Calculated properties

LAK ΔSCF on r2SCAN geometries gives an O atom (neighbours Zn at 1.91 Å (which has 4 O), In at 2.09 Å (5 O), In at 2.21 Å (5 O), In at 2.46 Å (5 O); 2.91 Å from the defect) at an O vacancy holding one H (charge +1; as H on metal; the missing O was bonded to 3 In and 2 Zn; nearest metals Zn at 1.9 Å, In at 2.1 Å, In at 2.5 Å, In at 2.7 Å and Zn at 2.7 Å) in non-crystalline In-Zn oxide of metal composition In:Zn = 1:2 (remark: not checked against measurements; a learned potential made the glass; without the cell's charged background, about 0.2 eV higher per unit of positive charge) an oxygen 1s core-level binding energy minus its mean value in the film without defects of 0.11 eV.

PBEsol ΔSCF on r2SCAN geometries gives a Ta–Lu defect pair (Ta(Hf)–Lu(Hf)) in m-hafnium oxide (charge 0, atom: O with 1 Ta at 1.91 Å, 1 Hf at 2.17 Å and 1 Lu at 2.20 Å, 1.9 Å from the defect) (remark: such values missed their lab check) an O 1s core-level shift relative to the same site in the perfect crystal of 0.13 eV and an O 1s BE shift referenced to the mean over O sites in the pristine host of -0.11 eV.

HSE06 ΔSCF on r2SCAN geometries gives the O atom (of those within 4 Å) whose 1s level changes most at an O vacancy holding one H (charge +1) in non-crystalline Ga-Zn oxide of metal composition Ga:Zn = 5:1 (remark: not checked against measurements; a learned potential made the glass; without the cell's charged background, about 0.2 eV higher per unit of positive charge; some sites include a lasting rearrangement of the glass) an O 1s core-level shift (CLS) averaged over 24 sites and referenced to the mean O binding energy in the defect-free film of 0.07 eV, a XPS binding-energy shift of O 1s from the oxygen average in the defect-free film (lowest value among 24 sites) of -1.29 eV, an O 1s binding energy minus its mean over O atoms in the defect-free film, highest of 24 sites of 1.12 eV, a mean core-level binding-energy shift ΔE_B of O 1s (9 sites bonded to 2 Ga and 1 Zn, zero at the O average of the defect-free film) of -0.07 eV and an O 1s core-level shift (CLS) averaged over the 12 sites with 3 Ga as bonded neighbours and referenced to the mean O binding energy in the defect-free film of 0.32 eV.

HSE06 ΔSCF predicts that an O atom (bonded to 1 Ga at 1.82 Å, 1 Hf at 2.01 Å and 1 In at 2.19 Å; 2.2 Å from the defect's centre; 0.9 Å into the amorphous InGaZnO4 from the interface) at an O vacancy (charge 0; 0.9 Å into the amorphous InGaZnO4 from the interface) in a stack of a-HfO2 on a-InGaZnO4 (remark: atoms' shifts narrowly missed their lab check; one small model of the interface) has an O 1s core-level shift relative to the same atom in the defect-free structure of -0.40 eV.

LAK ΔSCF on r2SCAN geometries predicts that an O atom (neighbours Ga at 1.93 Å (which has 4 O), Ga at 1.95 Å (3 O), Zn at 2.01 Å (4 O), In at 2.55 Å (6 O); 3.16 Å from the defect) at interstitial H (charge -1; as H on metal; nearest metals Ga at 1.6 Å, Ga at 1.9 Å, Zn at 3.1 Å, In at 3.1 Å and Ga at 3.4 Å) in amorphous mixed oxide of indium, gallium and zinc in the atomic proportions 2:1:2 (remark: not checked against measurements; a learned potential made the glass; usually not the lowest form at this charge; includes a lasting rearrangement of the glass; without the cell's charged background, about 0.2 eV higher per unit of positive charge) has an oxygen 1s core-level binding energy minus its mean value in the film without defects of 0.89 eV.

r2SCAN ΔSCF on HSE06 geometries predicts that an O atom (bonded to 1 Si at 1.61 Å and 1 As at 1.77 Å with an angle of 150°; bonded to the added As; 1.9 Å into the amorphous SiO2 from the interface) at a Si dangling bond (backed by two O and one Si) with As in place of the Si (charge 0; 1.5 Å into the amorphous SiO2 from the interface) in a stack of SiO2 on Si(110) (remark: atoms' shifts narrowly missed their lab check; one small model of the interface) has an O 1s core-level shift relative to the same atom in the defect-free structure of -0.57 eV.

PBEsol ΔSCF on r2SCAN geometries gives an O atom (bonded to 4 Hf at 2.10 to 2.33 Å; 2.4 Å from the defect's centre; 4.1 Å into the monoclinic HfO2(010) from the electrode's outer plane) at H on O's site (1.8 Å into the monoclinic HfO2(010) from the electrode's outer plane) in a stack of monoclinic HfO2(010) between Mo(110) electrodes (remark: atoms' shifts narrowly missed their lab check; one small model of the interface; atoms move off their sites) an O 1s core-level shift relative to the same atom in the defect-free structure of -0.12 eV, an O 1s initial-state shift referenced to the same atom without the defect of -0.11 eV and a final-state (screening) contribution to the O 1s binding energy shift relative to the same atom in the defect-free structure of -0.01 eV.

HSE06 ΔSCF on r2SCAN geometries gives an O atom (neighbours In at 2.08 Å (which has 5 O), In at 2.12 Å (5 O), In at 2.18 Å (5 O), In at 2.61 Å (6 O); 2.58 Å from the defect) at interstitial H (charge -1; as H on metal; nearest metals In at 1.9 Å, In at 1.9 Å, Ga at 2.3 Å, In at 3.2 Å and Ga at 3.3 Å) in non-crystalline In-Ga oxide of metal composition In:Ga = 2:1 (remark: not checked against measurements; a learned potential made the glass; usually not the lowest form at this charge; without the cell's charged background, about 0.2 eV higher per unit of positive charge) an oxygen 1s core-level binding energy minus its mean value in the film without defects of -0.31 eV.

HSE06 ΔSCF on r2SCAN geometries gives an O atom (neighbours Ga at 1.81 Å (which has 4 O), Zn at 1.95 Å (4 O), In at 2.19 Å (6 O)) in amorphous mixed oxide of indium, gallium and zinc in the atomic proportions 1:2:1 (non-defective cell, melt-quench realization 7) (remark: not checked against measurements; a learned potential made the glass) an oxygen 1s core-level binding energy minus its mean value in the film without defects of -0.39 eV.

r2SCAN ΔSCF on r2SCAN+rVV10 geometries gives an O atom (in C4H13N2OTi; bonded to H and Ti; accepting an H bond from O) of the adsorbed product of the step O-Ti(NMe2)3* + H2O → O-Ti(NMe2)2(OH)* + HNMe2 (earlier: Ti(NMe2)4 binds at O-H and loses NMe2 as HNMe2) on hydroxylated hexagonal La2O3(0001) (10.0 OH/nm²) (at a coverage of 0.83/nm²) (remark: its lab check passed, but had no case like this; one of several forms of this termination; the surface is metastable, as it has a lower form; the substrate's O line converged slowly; the product may have lower forms; a little less sure, as it converged slowly) an O 1s core-level shift with respect to the substrate line of 2.83 eV and an O 1s XPS shift due to final-state effects, measured from the substrate's own peak of 1.42 eV.

r2SCAN ΔSCF on r2SCAN+rVV10 geometries predicts that an O atom (bonded to H and C, and to In of the surface; donating an H bond to O) of intact adsorbed EtOH on bare bixbyite In2O3(111) (coverage 0.56 per nm²) (remark: not checked against measurements) has a ΔBE of O 1s vs. O bonded to H and C in gas-phase C2H5OH of -0.71 eV, an initial-state part of the O 1s shift (relative to O bonded to H and C in gaseous EtOH) of 1.41 eV and a final-state (screening) part of the O 1s shift (relative to O bonded to H and C in gaseous EtOH) of -2.12 eV.

HSE06 ΔSCF on r2SCAN geometries predicts that an O atom (neighbours Zn at 1.96 Å (which has 4 O), In at 2.12 Å (6 O), In at 2.22 Å (6 O), In at 2.32 Å (5 O); 2.15 Å from the defect) at an O vacancy (charge 0; the missing O was bonded to 3 In and 1 Zn; nearest metals In at 1.8 Å, Zn at 2.1 Å, In at 2.3 Å, In at 2.3 Å and Ga at 3.3 Å) in amorphous mixed oxide of indium, gallium and zinc in the atomic proportions 2:1:1 (remark: not checked against measurements; a learned potential made the glass) has an oxygen 1s core-level binding energy minus its mean value in the film without defects of -0.46 eV.

LAK ΔSCF on r2SCAN geometries gives an O atom (neighbours Ga at 1.75 Å (which has 3 O), Zn at 1.89 Å (4 O), Zn at 1.91 Å (4 O); 3.47 Å from the defect) at an O vacancy (charge +2; the missing O was bonded to 2 Ga and 1 Zn; nearest metals Zn at 2.0 Å, Ga at 2.2 Å, Ga at 2.9 Å, Zn at 3.3 Å and Ga at 3.5 Å) in non-crystalline Ga-Zn oxide of metal composition Ga:Zn = 1:1 (remark: not checked against measurements; a learned potential made the glass; without the cell's charged background, about 0.2 eV higher per unit of positive charge) an oxygen 1s core-level binding energy minus its mean value in the film without defects of 0.90 eV.

LAK ΔSCF on r2SCAN geometries gives an O atom (of a hydroxyl; neighbours Zn at 2.02 Å (which has 4 O), Zn at 2.11 Å (5 O), Ga at 2.23 Å (4 O); H at 0.967 Å; 0.97 Å from the defect) at interstitial H (charge -1; as a hydroxyl; nearest metals Ga at 2.5 Å, Zn at 2.5 Å, Zn at 2.5 Å, Ga at 3.0 Å and Ga at 3.0 Å) in non-crystalline Ga-Zn oxide of metal composition Ga:Zn = 2:1 (remark: a learned potential made the glass; metals trap two of the electrons; includes a lasting rearrangement of the glass; without the cell's charged background, about 0.2 eV higher per unit of positive charge) an oxygen 1s core-level binding energy minus its mean value in the film without defects of 0.49 eV.

r2SCAN ΔSCF on HSE06 geometries gives an O atom (bonded to 1 Si at 1.60 Å and 1 Hf at 2.00 Å with an angle of 127°; 2.9 Å from the defect's centre; 1.2 Å into the amorphous SiO2 from the interface) at an O vacancy with added N (charge -1; 0.8 Å into the orthorhombic Hf0.5Zr0.5O2 from the interface) in a stack of orthorhombic-phase (100) Hf0.5Zr0.5O2 on top of a-SiO2 (remark: atoms' shifts narrowly missed their lab check; one small model of the interface; the alloy is an ordered stand-in) an O 1s core-level shift relative to the same atom in the defect-free structure of -0.28 eV.

r2SCAN ΔSCF on HSE06 geometries predicts that an O atom (bonded to 4 Hf at 2.06 to 2.56 Å; 1.1 Å from the defect's centre; 1.9 Å into the amorphous HfO2 from the SiO2/HfO2 interface nearest the channel's upper face) at an O vacancy (charge +2; 1.6 Å into the amorphous HfO2 from the SiO2/HfO2 interface nearest the channel's upper face) in a stack of HfO2 on SiO2/Si(001) (remark: atoms' shifts narrowly missed their lab check; one small model of the interface; includes a wider rearrangement of the stack; atoms move off their sites; the defect has rebonded away from its first site; a final state kept from drawing electrons into an empty level; without the defect, a final state kept from drawing electrons into an empty level) has an O 1s core-level shift relative to the same atom in the defect-free structure of 0.72 eV.

PBEsol ΔSCF on r2SCAN+rVV10 geometries predicts that an O atom (bonded to C, and to Ru of the surface; accepting an H bond from O) of intact adsorbed 2,2,6,6-tetramethyl-3,5-heptanedione (enol) on (2×2)-O/Ru(0001) (0.25 ML, hcp hollow) (at a coverage of 0.57/nm²) (remark: not checked against measurements) has a core-level O 1s binding-energy shift (relative to O bonded to C in gaseous Hthd, after adding the adsorbate-free surface's work function) of -0.48 eV.

r2SCAN ΔSCF on HSE06 geometries gives an O atom (bonded to 2 Al at 1.85 to 1.93 Å and 2 Ga at 2.09 to 2.23 Å; 2.7 Å from the defect's centre; 1.2 Å into the amorphous Al2O3 from the interface) at interstitial H (charge +1; 0.1 Å into the amorphous Al2O3 from the interface) in a stack of amorphous Al2O3 on β-Ga2O3(-201) (remark: atoms' shifts narrowly missed their lab check; one small model of the interface; the glass has partly ordered; includes this model's interface dipole) a ΔBE of the O 1s level relative to the mean β-Ga2O3 line without the defect of 0.98 eV.

LAK ΔSCF on r2SCAN geometries gives an O atom (neighbours Zn at 1.90 Å (which has 4 O), Zn at 1.91 Å (4 O), Zn at 1.96 Å (4 O), In at 2.17 Å (6 O)) in non-crystalline In-Zn oxide of metal composition In:Zn = 1:3 (non-defective cell, melt-quench realization 5) (remark: not checked against measurements; a learned potential made the glass) an oxygen 1s core-level binding energy minus its mean value in the film without defects of 0.51 eV.

r2SCAN ΔSCF predicts that an O atom (neighbours Ga at 1.88 Å (which has 4 O), Ga at 2.01 Å (5 O), In at 2.13 Å (5 O), In at 2.48 Å (5 O); 3.34 Å from the defect) at an O vacancy holding one H (charge +1; as H on metal; the missing O was bonded to 1 In, 1 Ga and 2 Zn; nearest metals In at 2.0 Å, Zn at 2.1 Å, Zn at 2.3 Å, Ga at 2.5 Å and In at 3.6 Å) in amorphous mixed oxide of indium, gallium and zinc in the atomic proportions 3:2:1 (remark: not checked against measurements; a learned potential made the glass; includes a lasting rearrangement of the glass; without the cell's charged background, about 0.2 eV higher per unit of positive charge) has an oxygen 1s core-level binding energy minus its mean value in the film without defects of 0.90 eV.

r2SCAN ΔSCF on HSE06 geometries gives an O atom (bonded to 2 Si at 1.65 to 1.66 Å with an angle of 142°; 2.1 Å from the defect's centre; 0.1 Å into the Si0.75Ge0.25 from the Si0.75Ge0.25/SiO2 interface at the channel's upper face) at a Si dangling bond (backed by one Ge, one O and one Si) with added F (charge 0; 0.2 Å into the Si0.75Ge0.25 from the Si0.75Ge0.25/SiO2 interface at the channel's upper face) in a stack of HfO2/SiO2 on Si0.75Ge0.25(001) strained to Si (remark: atoms' shifts narrowly missed their lab check; one small model of the interface; the alloy is an ordered stand-in; includes this model's interface dipole) an O 1s core-level shift relative to the mean binding energy inside the defect-free amorphous SiO2 on the channel's upper face of -0.82 eV.

PBEsol ΔSCF on HSE06 geometries predicts that an O atom (bonded to 3 Hf at 2.02 to 2.09 Å; 2.5 Å from the defect's centre; 3.3 Å into the monoclinic HfO2 from the interface) at an O vacancy (charge -2; 2.5 Å into the monoclinic HfO2 from the interface) in a stack of monoclinic HfO2(001)/amorphous SiO2 stack (remark: atoms' shifts narrowly missed their lab check; one small model of the interface) has an O 1s core-level shift relative to the same atom in the defect-free structure of -0.56 eV, an O 1s initial-state shift referenced to the same atom without the defect of -0.43 eV and a final-state (screening) contribution to the O 1s binding energy shift relative to the same atom in the defect-free structure of -0.13 eV.

r2SCAN ΔSCF gives an O atom (neighbours Ga at 1.82 Å (which has 4 O), Zn at 1.91 Å (5 O), Zn at 1.91 Å (4 O); 3.08 Å from the defect) at an O vacancy holding two H (charge 0; as two H on metals; the missing O was bonded to 1 Ga and 3 Zn; nearest metals Zn at 2.0 Å, Ga at 2.2 Å, Zn at 2.3 Å, Zn at 2.3 Å and Ga at 3.3 Å) in non-crystalline Ga-Zn oxide of metal composition Ga:Zn = 1:2 (remark: not checked against measurements; a learned potential made the glass) an oxygen 1s core-level binding energy minus its mean value in the film without defects of -0.25 eV.

PBEsol ΔSCF on r2SCAN geometries predicts that O on S's site next to Se on S's site in 2H-MoS2 [P63/mmc] (2H polytype, at the measured lattice, charge 0, atom: O with 3 Mo at 2.06 to 2.07 Å, part of the defect) (remark: such values missed their lab check) has an O 1s core-level binding energy shift relative to substitutional O on the S site in charge state 0 of 0.01 eV.

HSE06 ΔSCF on r2SCAN geometries predicts that Al on Zr's site next to Y on Hf's site in HfZrO4 [Pc] (polar orthorhombic phase, Hf and Zr in alternate (001) planes, charge 0, atom: O with 1 O at 1.51 Å, 1 Al at 2.08 Å, 1 Zr at 2.18 Å and 1 Y at 2.39 Å, 2.1 Å from the defect) (remark: such values missed their lab check) has an O 1s core-level shift relative to the same site in the perfect crystal of 2.81 eV and an O 1s BE shift referenced to the mean over O sites in the pristine host of 2.57 eV.

r2SCAN ΔSCF on HSE06 geometries predicts that an O atom (bonded to 2 Si at 1.64 Å with an angle of 123°; 2.6 Å from the defect's centre; 1.7 Å into the amorphous SiO2 from the interface at the C face (000-1) of 4H-SiC) at an O vacancy (charge 0; 4.3 Å into the amorphous SiO2 from the interface at the C face (000-1) of 4H-SiC) in a stack of SiO2 on the polar planes of SiC (4H polytype) (remark: atoms' shifts narrowly missed their lab check; one small model of the interface) has a core-level shift (CLS) of O 1s from its mean binding energy inside the pristine (defect-free) amorphous SiO2 of -0.31 eV.

PBEsol ΔSCF on r2SCAN+rVV10 geometries predicts that an O atom (in C10H14IrO4; bonded to C; accepting 2 H bonds from O) of the adsorbed product of the step O-H* + Ir(acac)3 → O-Ir(acac)2* + Hacac on hydroxylated (0001) surface of α-Al2O3 with a bridging OH density of 15.3 nm⁻² (at a coverage of 0.73/nm²) (remark: not checked against measurements; the product may have lower forms) has a core-level O 1s binding-energy shift (relative to O bonded to C and Ir in gaseous Ir(acac)3) of -2.61 eV.

LAK ΔSCF on r2SCAN geometries gives an O atom (neighbours In at 2.10 Å (which has 5 O), In at 2.14 Å (5 O), In at 2.18 Å (5 O); 2.86 Å from the defect) at an O vacancy (charge +2; the missing O was bonded to 4 In; nearest metals In at 2.2 Å, In at 2.4 Å, In at 2.7 Å, In at 2.7 Å and In at 3.3 Å) in non-crystalline In-Ga oxide of metal composition In:Ga = 3:1 (remark: not checked against measurements; a learned potential made the glass; includes a lasting rearrangement of the glass; without the cell's charged background, about 0.2 eV higher per unit of positive charge) an oxygen 1s core-level binding energy minus its mean value in the film without defects of -0.54 eV.

r2SCAN ΔSCF on HSE06 geometries gives an O atom (bonded to 1 O at 1.45 Å and 2 Hf at 2.05 to 2.23 Å; bonded to the added O; 0.9 Å into the amorphous HfO2 from the interface) at interstitial O (charge 0; 1.0 Å into the amorphous HfO2 from the interface) in a stack of a-HfO2 on a-In3GaZn2O8 (remark: atoms' shifts narrowly missed their lab check; one small model of the interface) a core-level shift (CLS) of O 1s from its mean binding energy inside the pristine (defect-free) amorphous HfO2 of 1.89 eV.

PBEsol ΔSCF on HSE06 geometries predicts that an O atom (bonded to 1 O at 1.44 Å and 2 Ga at 1.93 to 2.11 Å; 4.2 Å from the defect's centre; 5.7 Å into the amorphous InGaZnO4 from the other interface) at interstitial O (charge 0; 6.2 Å into the amorphous InGaZnO4 from the interface) in a stack of a-SiO2 on a-InGaZnO4 (remark: atoms' shifts narrowly missed their lab check; one small model of the interface; includes a wider rearrangement of the stack; atoms move off their sites) has an O 1s core-level shift relative to the same atom in the defect-free structure of 2.32 eV, an O 1s initial-state shift referenced to the same atom without the defect of 1.89 eV and a final-state (screening) contribution to the O 1s binding energy shift relative to the same atom in the defect-free structure of 0.43 eV.

HSE06 ΔSCF predicts that an O atom (bonded to 3 Al at 1.77 to 1.99 Å; 2.5 Å from the defect's centre; 4.2 Å into the amorphous Al2O3 from the interface at the N face (000-1) of GaN) at interstitial H (charge -1; 4.2 Å into the amorphous Al2O3 from the interface at the Ga face (0001) of GaN) in a stack of Al2O3/GaN(0001) interface (remark: atoms' shifts narrowly missed their lab check; one small model of the interface; the glass has partly ordered) has an O 1s core-level shift relative to the same atom in the defect-free structure of -1.05 eV.

HSE06 ΔSCF on r2SCAN geometries gives an O atom (of a hydroxyl; neighbours Ga at 2.00 Å (which has 5 O), Zn at 2.10 Å (4 O), Zn at 2.15 Å (3 O); H at 0.987 Å; 0.99 Å from the defect) at interstitial H (charge -1; as a hydroxyl; nearest metals Zn at 2.6 Å, Zn at 2.6 Å, Zn at 2.6 Å, Ga at 2.6 Å and Zn at 2.8 Å) in amorphous mixed oxide of indium, gallium and zinc in the atomic proportions 1:3:6 (remark: a learned potential made the glass; it may ionize in a larger cell; metals trap two of the electrons, and in HSE06 such forms are almost never as stable as charge +1; includes a lasting rearrangement of the glass; without the cell's charged background, about 0.2 eV higher per unit of positive charge) an oxygen 1s core-level binding energy minus its mean value in the film without defects of 0.80 eV.